Q: What does GGA-PBEsol give for TiZn3 (P63/mmc)?
A: The DOS within ~0.2 eV of EF is 0.491 states/eV per atom.

Q: What does GGA-PBEsol give for Al5Ga2Ag (Fmmm)?
A: The cell parameter a is 8.023 Å, the b-axis length is 8.060 Å, the lattice parameter c is 8.141 Å, the density is 4.822 g/cc and the average nearest-neighbor distance is 2.843 Å.

Task: estimate the r²SCAN result for Sc2In3YN6 (C2/m).
Answer: E_f -1.0 eV atom⁻¹

Q: What does optPBE-vdW give for Pb8Si7C (R3m)?
A: The DOS within ~0.4 eV of EF is 0.218 states/eV per atom.